Calculated properties

1. Ba5B29O4 (space group C2): r2SCAN meta-GGA density 4.32 g/cm3, energy relative to competing phases 9 meV atom⁻¹, E_coh 6.20 eV per atom